Computed values

| crystal | symmetry | method | calculated band-gap energy [eV] |
|---|---|---|---|
| NbTiCSi | Pmm2 | DFT-HSE06 | 0.00 |